Relaxed structures from a DFT study of As on Si's site next to Be on Si's site in SiC (P63mc); 4H polytype, on the Si site with 4 C at 1.89 to 1.90 Å

They can include metastable forms, forms that only their symmetry keeps from distorting, and reference structures, such as a clean host or a free molecule. Many lattices were held, and may come from another functional. Learned potentials proposed many of the starting structures, and made any amorphous part.

A supercell with the defect (1 As, 1 Be, 80 C and 78 Si atoms, charge -1), relaxed in r2SCAN:
160
Lattice="-6.1558 10.6622 0 7.6948 -2.6655 -10.0772 -12.3116 -5.3311 0" pbc="T T T"
Si -0.013 -5.35 -10.072
Si -3.08 -5.334 -10.074
Si -1.542 -2.663 -10.074
Si 1.54 -2.65 -10.068
Si 6.156 -0.001 -10.075
Si 1.539 7.995 -10.076
C -6.155 -5.331 -8.189
C -3.078 -5.331 -8.189
C -7.694 -2.666 -8.189
C -4.616 -2.666 -8.189
C -1.539 -2.666 -8.188
C 1.54 -2.666 -8.187
C 4.617 -2.664 -8.189
C -9.234 0.001 -8.19
C -6.157 0 -8.191
C -3.077 0.001 -8.192
C 0 0 -8.189
C 3.078 0 -8.191
C -10.773 2.667 -8.188
C -7.696 2.665 -8.191
C -4.622 2.663 -8.186
C -1.533 2.663 -8.186
C 1.539 2.665 -8.189
C -6.154 5.332 -8.19
C -3.078 5.339 -8.183
C 0 5.332 -8.19
Si -6.153 -3.556 -7.553
Si -0.002 -3.555 -7.555
Si -7.694 -0.887 -7.564
Si -4.615 -0.886 -7.561
Si -1.541 -0.886 -7.558
Si 1.537 -0.886 -7.557
Si 4.618 -0.889 -7.553
Si -9.234 1.779 -7.557
Si -6.153 1.78 -7.561
Si -3.078 1.782 -7.563
Si -0.005 1.779 -7.56
Si 3.076 1.777 -7.561
Si -7.696 4.441 -7.552
Si -4.613 4.438 -7.559
Si -1.541 4.438 -7.56
Si 1.537 4.443 -7.56
Si -3.075 7.106 -7.554
Si 0 7.108 -7.556
Si -4.617 -6.217 -7.546
Si -3.079 -3.556 -7.549
C -7.695 -6.219 -5.669
C -9.237 -3.556 -5.664
C -6.155 -3.556 -5.662
C -3.078 -3.556 -5.661
C -10.773 -0.888 -5.663
C -7.697 -0.889 -5.664
C -4.618 -0.888 -5.67
C -1.54 -0.888 -5.663
C 1.537 -0.889 -5.663
C -12.313 1.778 -5.662
C -9.235 1.778 -5.663
C -6.159 1.78 -5.662
C -3.078 1.777 -5.662
C 0.001 1.776 -5.661
C -10.773 4.445 -5.66
C -7.696 4.444 -5.669
C -4.617 4.444 -5.662
C -1.539 4.444 -5.661
C -6.157 7.108 -5.663
C -3.079 7.111 -5.66
Si -7.692 -2.673 -5.064
Si -6.152 0.004 -5.065
Si -9.229 -5.338 -5.037
Si -6.149 -5.332 -4.991
Si -4.612 -2.675 -5.027
Si -1.544 -2.669 -5.035
Si -9.236 0.004 -5.041
Si -3.079 -0.001 -5.038
Si -0.002 -0.001 -5.038
Si -13.85 2.672 -5.033
Si -10.774 2.675 -5.032
Si -7.698 2.673 -5.036
Si -4.616 2.667 -5.043
Si -1.539 2.666 -5.04
Si 1.538 2.665 -5.04
Si -9.239 5.332 -4.99
Si -6.161 5.328 -5.034
Si -3.078 5.333 -5.038
Si -0.001 5.335 -5.038
Si -4.618 7.996 -5.037
C -10.773 -2.668 -3.151
C -7.724 -2.687 -3.165
C -4.58 -2.679 -3.168
C -6.161 0.036 -3.162
C -4.617 2.667 -3.151
C -12.322 5.324 -3.151
C -9.221 5.325 -3.152
C -7.695 7.993 -3.151
C -9.243 -5.329 -3.149
C -12.309 0 -3.149
C -9.235 -0.001 -3.149
C -3.073 0.001 -3.147
C -0.003 -0.001 -3.149
C -13.849 2.659 -3.147
C -10.772 2.667 -3.15
C -7.696 2.663 -3.148
C -1.537 2.666 -3.15
C -6.15 5.334 -3.148
C -3.075 5.33 -3.149
C -4.618 7.996 -3.149
Si -7.66 -4.489 -2.525
Si -10.773 -4.449 -2.519
Si -12.312 -1.775 -2.519
Si -9.249 -1.772 -2.514
As -6.119 -1.806 -2.534
Si -3.081 -1.795 -2.521
Si -13.849 0.892 -2.521
Si -10.775 0.902 -2.52
Si -7.712 0.908 -2.515
Si -4.597 0.9 -2.518
Si -1.538 0.888 -2.519
Si -15.386 3.552 -2.523
Si -12.303 3.593 -2.529
Si -9.241 3.598 -2.53
Si -6.161 3.559 -2.523
Si -3.076 3.556 -2.521
Be -10.764 6.191 -2.51
Si -7.732 6.2 -2.529
Si -4.619 6.217 -2.521
Si -6.161 8.879 -2.52
C -10.772 -4.443 -0.624
C -12.311 -1.777 -0.625
C -9.233 -1.777 -0.624
C -6.152 -1.78 -0.589
C -13.849 0.888 -0.624
C -10.771 0.888 -0.624
C -7.694 0.888 -0.623
C -4.615 0.888 -0.625
C -1.539 0.888 -0.623
C -15.388 3.553 -0.626
C -12.31 3.556 -0.626
C -9.233 3.555 -0.626
C -6.155 3.554 -0.625
C -3.077 3.553 -0.624
C -13.849 6.216 -0.626
C -10.771 6.218 -0.606
C -7.695 6.219 -0.625
C -4.615 6.219 -0.623
C -9.234 8.885 -0.624
C -6.155 8.885 -0.624
Si -12.31 0.002 0
Si -3.076 -0.008 0.001
Si -13.842 2.672 -0.006
Si -10.772 2.675 -0.009
Si -7.703 2.676 -0.004
Si -4.619 2.67 -0.001
Si -15.384 5.33 -0.004
Si -12.275 5.347 -0.02
Si -9.265 5.348 -0.023
Si -6.164 5.335 -0.005
Si -3.077 5.333 -0.001
Si -10.75 7.942 -0.004
Si -7.697 7.989 -0.007
Si -4.616 7.997 -0.003

A supercell with the defect (1 Be, 80 C and 79 Si atoms, charge -2), relaxed in r2SCAN:
160
Lattice="-6.1558 10.6622 0 7.6948 -2.6655 -10.0772 -12.3116 -5.3311 0" pbc="T T T"
Si -1.532 -2.661 -10.071
Si 1.536 -2.662 -10.072
Si 4.615 -2.667 -10.076
Si -3.068 0.004 -10.07
Si 3.07 0.005 -10.07
Si -4.61 2.668 -10.072
Si 4.611 2.667 -10.072
Si -3.076 5.325 -10.072
Si 0.001 5.321 -10.07
Si 3.076 5.324 -10.072
Si 0.001 0.008 -10.026
Si -1.531 2.661 -10.027
Si 1.533 2.662 -10.027
C -6.156 -5.331 -8.188
C -3.08 -5.334 -8.188
C -7.689 -2.668 -8.186
C -4.614 -2.666 -8.188
C -1.544 -2.668 -8.186
C 1.545 -2.665 -8.185
C 4.617 -2.665 -8.188
C -9.233 0.008 -8.185
C -6.155 0 -8.188
C -3.076 0.002 -8.189
C 0 -0.013 -8.189
C 3.076 0.002 -8.188
C -10.775 2.665 -8.188
C -7.697 2.668 -8.188
C -4.623 2.663 -8.186
C -1.552 2.674 -8.189
C 1.552 2.675 -8.19
C -6.155 5.333 -8.188
C -3.076 5.336 -8.186
C 0 5.33 -8.188
Si -4.62 -6.222 -7.559
Si -6.159 -3.551 -7.56
Si -3.074 -3.552 -7.56
Si 0.001 -3.546 -7.562
Si -7.7 -0.891 -7.562
Si -4.607 -0.883 -7.561
Si -1.504 -0.86 -7.569
Si 1.504 -0.86 -7.569
Si 4.606 -0.884 -7.561
Si -9.235 1.774 -7.559
Si -6.153 1.779 -7.56
Si -3.037 1.794 -7.569
Be -0.002 1.78 -7.554
Si 3.036 1.794 -7.569
Si -7.693 4.444 -7.559
Si -4.611 4.441 -7.562
Si -1.533 4.399 -7.569
Si 1.532 4.401 -7.569
Si -3.081 7.107 -7.561
Si -0.003 7.097 -7.56
C -7.696 -6.219 -5.663
C -9.235 -3.553 -5.664
C -6.156 -3.553 -5.663
C -3.078 -3.554 -5.663
C -10.773 -0.889 -5.665
C -7.695 -0.888 -5.664
C -4.617 -0.888 -5.665
C -1.539 -0.888 -5.664
C 1.537 -0.887 -5.664
C -12.313 1.777 -5.663
C -9.234 1.778 -5.662
C -6.157 1.778 -5.663
C -3.078 1.778 -5.664
C -10.773 4.443 -5.663
C -7.695 4.444 -5.664
C -4.618 4.443 -5.664
C -1.54 4.442 -5.664
C -6.156 7.109 -5.664
C -3.079 7.109 -5.663
C -0.001 1.779 -5.642
Si 0 0.041 -5.063
Si -1.505 2.647 -5.062
Si 1.504 2.647 -5.063
Si -6.158 -5.331 -5.041
Si -7.705 -2.668 -5.045
Si -4.616 -2.663 -5.041
Si -1.536 -2.656 -5.042
Si -9.241 -0.006 -5.044
Si -6.156 0 -5.042
Si -3.07 0.005 -5.048
Si 3.069 0.005 -5.049
Si -10.773 2.664 -5.039
Si -7.694 2.666 -5.037
Si -4.608 2.663 -5.042
Si -9.233 5.333 -5.037
Si -6.153 5.333 -5.038
Si -3.071 5.327 -5.044
Si 0 5.321 -5.048
Si -4.618 8.007 -5.044
Si -1.54 7.996 -5.042
C -9.234 -5.331 -3.152
C -7.693 -2.665 -3.151
C -4.616 -2.666 -3.153
C -12.311 -0.001 -3.152
C -9.233 0 -3.153
C -6.155 0 -3.153
C -3.078 -0.001 -3.152
C -13.851 2.665 -3.151
C -7.695 2.666 -3.151
C -12.312 5.33 -3.153
C -9.233 5.33 -3.151
C -6.156 5.33 -3.151
C -3.079 5.33 -3.152
C -7.695 7.994 -3.15
C -4.617 7.996 -3.152
C -10.766 -2.662 -3.147
C 0 -0.008 -3.148
C -10.772 2.665 -3.15
C -4.619 2.666 -3.15
C -1.546 2.669 -3.147
Si -10.778 -4.441 -2.525
Si -7.696 -4.443 -2.52
Si -12.312 -1.784 -2.525
Si -9.236 -1.779 -2.52
Si -6.154 -1.777 -2.519
Si -3.075 -1.777 -2.519
Si -13.851 0.885 -2.52
Si -10.772 0.886 -2.519
Si -7.694 0.888 -2.515
Si -4.614 0.889 -2.519
Si -1.534 0.891 -2.525
Si -15.392 3.554 -2.52
Si -12.31 3.553 -2.518
Si -9.23 3.554 -2.506
Si -6.156 3.555 -2.507
Si -3.075 3.552 -2.518
Si -10.77 6.219 -2.514
Si -7.693 6.217 -2.508
Si -4.616 6.219 -2.515
Si -6.156 8.887 -2.519
C -10.772 -4.444 -0.624
C -12.311 -1.777 -0.624
C -9.231 -1.776 -0.622
C -6.153 -1.776 -0.625
C -13.849 0.888 -0.624
C -10.77 0.888 -0.624
C -7.693 0.889 -0.63
C -4.616 0.889 -0.624
C -1.539 0.888 -0.623
C -15.389 3.554 -0.625
C -12.31 3.554 -0.624
C -9.231 3.555 -0.622
C -6.157 3.555 -0.621
C -3.08 3.555 -0.621
C -13.85 6.22 -0.625
C -10.771 6.219 -0.631
C -7.694 6.217 -0.622
C -4.616 6.219 -0.63
C -9.232 8.884 -0.624
C -6.155 8.882 -0.622
Si -10.771 -2.666 -0.001
Si -7.692 -2.664 0.001
Si -12.309 0 0
Si -13.849 2.665 0.001
Si -1.542 2.666 -0.001
Si -15.389 5.331 0
Si -6.157 10.658 -0.001
